wurtzite AlN containing 8.33 at.% lanthanum relative to total cations, (0001)-oriented film at 0% biaxial strain, single Al₄₄La₄N₄₈ special quasirandom structure, monodomain; DFT (r2SCAN) (remark: the same calculation in r2SCAN+rVV10 missed its lab check); piezoelectric constant d33,f of a clamped film (along its normal): 4.32 pm/V
Ti-alloyed polar Pca2₁ Hf₀.₅Zr₀.₅O₂ with Ti on 6.25% of cation sites, ε_biax = +2%, (111) film, one Hf₁₅Zr₁₅Ti₂O₆₄ SQS, monodomain, axes: 1 long, 3 along P (P = 0 in fluorite); DFT (PBEsol) (remark: not checked against measurements); piezoelectric constant d33,f of a clamped film (along its normal): -1.01 pm/V
Ge-alloyed polar Pca2₁ ZrO₂ with Ge on 6.25% of cation sites, ε_biax = 0%, (001) film, one Zr₃₀Ge₂O₆₄ SQS, monodomain, axes: 1 long, 3 along P (P = 0 in fluorite); r²SCAN+rVV10 (remark: not checked against measurements); piezoelectric constant d33,f of a clamped film (along its normal): -4.96 pm/V
Gd-substituted polar orthorhombic HfO₂ with Gd on 6.25% of cation sites and 1.56% of the O sites vacant to compensate it, ε_biax = -1%, (111) film, one Hf₃₀Gd₂O₆₃ SQS, monodomain, axes: 1 long, 3 along P (P = 0 in fluorite); DFT (PBEsol) (remark: not checked against measurements); piezoelectric constant d33,f of a clamped film (along its normal): -2.52 pm/V
wurtzite AlN containing 8.33 at.% yttrium relative to total cations, (0001)-oriented film at 0% biaxial strain, single Al₄₄Y₄N₄₈ special quasirandom structure, monodomain; r²SCAN+rVV10 (remark: this method missed its lab check); piezoelectric constant d33,f of a clamped film (along its normal): 5.20 pm/V
wurtzite AlN containing 33.3 at.% indium relative to total cations, (0001)-oriented film at -2% biaxial strain, single Al₃₂In₁₆N₄₈ special quasirandom structure, monodomain; DFT (PBEsol) (remark: the same calculation in r2SCAN+rVV10 missed its lab check); piezoelectric constant d33,f of a clamped film (along its normal): 2.77 pm/V
Al-substituted polar orthorhombic Hf₀.₇₅Zr₀.₂₅O₂ with Al on 12.5% of cation sites and 3.12% of the O sites vacant to compensate it, zero stress, single Hf₂₁Zr₇Al₄O₆₂ SQS, single domain, axis 1 ∥ long axis, axis 3 ∥ P (fluorite reference); DFT (PBEsol) (remark: not checked against measurements); piezoelectric constant d33,f of a clamped film (along c): -6.93 pm/V
polar orthorhombic (Pca21) HfO2, (011) film at +2% biaxial strain, single domain, axis 1 the long one and 3 along the polarization as counted from fluorite; DFT (PBEsol) (remark: not checked against measurements); piezoelectric constant d33,f of a clamped film (along its normal): -2.49 pm/V
polar orthorhombic (Pca21) Hf0.5Zr0.5O2 with Si on 6.25% of the cation sites, (001) film at -2% biaxial strain, one quasi-random Hf15Zr15Si2O64 cell, single domain, axis 1 the long one and 3 along the polarization as counted from fluorite; DFT (r2SCAN) (remark: not checked against measurements); piezoelectric constant d33,f of a clamped film (along its normal): -3.07 pm/V
polar orthorhombic (Pca21) ZrO2 with uncompensated vacancies on 1.56% of the O sites, (001) film at -2% biaxial strain, Zr32O63 cell, single domain, axis 1 the long one and 3 along the polarization as counted from fluorite; DFT-LDA (remark: not checked against measurements); piezoelectric constant d33,f of a clamped film (along its normal): -3.67 pm/V
Zn-substituted polar orthorhombic ZrO₂ with Zn on 3.12% of cation sites and 1.56% of the O sites vacant to compensate it, ε_biax = 0%, (111) film, one Zr₃₁ZnO₆₃ SQS, monodomain, axes: 1 long, 3 along P (P = 0 in fluorite); DFT (PBEsol) (remark: not checked against measurements); piezoelectric constant d33,f of a clamped film (along its normal): -2.04 pm/V
polar o-ZrO₂ co-doped on the cation sublattice with Gd (12.5%) and Ta (12.5%), zero stress, single Zr₂₄Gd₄Ta₄O₆₄ SQS, single domain, axis 1 ∥ long axis, axis 3 ∥ P (fluorite reference); hybrid DFT (HSE06) (remark: not checked against measurements); piezoelectric constant d33,f of a clamped film (along c): -6.88 pm/V
wurtzite GaN containing 33.3 at.% yttrium relative to total cations, (0001)-oriented film at -1% biaxial strain, single Ga₃₂Y₁₆N₄₈ special quasirandom structure, monodomain; DFT-LDA (remark: the same calculation in r2SCAN+rVV10 missed its lab check); piezoelectric constant d33,f of a clamped film (along its normal): 7.53 pm/V
Si-alloyed polar Pca2₁ Hf₀.₅Zr₀.₅O₂ with Si on 6.25% of cation sites, zero stress, single Hf₁₅Zr₁₅Si₂O₆₄ SQS, single domain, axis 1 ∥ long axis, axis 3 ∥ P (fluorite reference); DFT (r2SCAN) (remark: not checked against measurements); piezoelectric constant d33,f of a clamped film (along c): -13.04 pm/V
wurtzite AlN containing 16.7 at.% scandium relative to total cations, (0001)-oriented film at +1% biaxial strain, single Al₄₀Sc₈N₄₈ special quasirandom structure, monodomain; DFT (r2SCAN) (remark: not checked against measurements); piezoelectric constant d33,f of a clamped film (along its normal): 8.45 pm/V
polar orthorhombic (Pca21) Hf0.5Zr0.5O2 with Ba on 3.12% of the cation sites and compensating vacancies on 1.56% of the O sites, (001) film at -1% biaxial strain, one quasi-random Zr16Hf15BaO63 cell, single domain, axis 1 the long one and 3 along the polarization as counted from fluorite; DFT (PBEsol) (remark: not checked against measurements); piezoelectric constant d33,f of a clamped film (along its normal): -3.22 pm/V
polar orthorhombic (Pca21) HfO2 with Al on 6.25% of the cation sites and compensating vacancies on 1.56% of the O sites, (111) film at +1% biaxial strain, one quasi-random Hf30Al2O63 cell, single domain, axis 1 the long one and 3 along the polarization as counted from fluorite; DFT (r2SCAN) (remark: not checked against measurements); piezoelectric constant d33,f of a clamped film (along its normal): -2.04 pm/V
polar orthorhombic (Pca21) ZrO2 with Ti on 18.8% of the cation sites, stress-free, one quasi-random Zr26Ti6O64 cell, single domain, axis 1 the long one and 3 along the polarization as counted from fluorite; DFT-LDA (remark: not checked against measurements; functionals disagree widely); piezoelectric constant d33,f of a clamped film (along c): -6.34 pm/V
La-substituted polar orthorhombic HfO₂ with La on 6.25% of cation sites and 1.56% of the O sites vacant to compensate it, ε_biax = 0%, (111) film, one Hf₃₀La₂O₆₃ SQS, monodomain, axes: 1 long, 3 along P (P = 0 in fluorite); r²SCAN+rVV10 (remark: not checked against measurements); piezoelectric constant d33,f of a clamped film (along its normal): -3.09 pm/V
polar orthorhombic (Pca21) ZrO2 with Ce on 6.25% of the cation sites, (001) film at +3% biaxial strain, one quasi-random Zr30Ce2O64 cell, single domain, axis 1 the long one and 3 along the polarization as counted from fluorite; DFT (r2SCAN) (remark: not checked against measurements); piezoelectric constant d33,f of a clamped film (along its normal): -8.45 pm/V
wurtzite GaN containing 50 at.% gadolinium relative to total cations, fully relaxed, single Ga₂₄Gd₂₄N₄₈ SQS, single domain; hybrid DFT (HSE06) (remark: the same calculation in r2SCAN+rVV10 missed its lab check); piezoelectric constant d33,f of a clamped film (along c): 13.07 pm/V
Sr-substituted polar orthorhombic ZrO₂ with Sr on 6.25% of cation sites and 3.12% of the O sites vacant to compensate it, ε_biax = -2%, (111) film, one Zr₃₀Sr₂O₆₂ SQS, monodomain, axes: 1 long, 3 along P (P = 0 in fluorite); DFT (PBEsol) (remark: not checked against measurements; functionals disagree widely); piezoelectric constant d33,f of a clamped film (along its normal): -6.60 pm/V
oxygen-deficient ferroelectric o-phase Hf₀.₅Zr₀.₅O₂ (Pca2_1), uncompensated, O-site vacancy fraction 1.56%, ε_biax = 0%, (001) film, one Hf₁₆Zr₁₆O₆₃ SQS, monodomain, axes: 1 long, 3 along P (P = 0 in fluorite); DFT (r2SCAN) (remark: not checked against measurements); piezoelectric constant d33,f of a clamped film (along its normal): -4.03 pm/V
La-substituted polar orthorhombic ZrO₂ with La on 6.25% of cation sites and 1.56% of the O sites vacant to compensate it, ε_biax = -1%, (111) film, one Zr₃₀La₂O₆₃ SQS, monodomain, axes: 1 long, 3 along P (P = 0 in fluorite); DFT (r2SCAN) (remark: not checked against measurements); piezoelectric constant d33,f of a clamped film (along its normal): -5.97 pm/V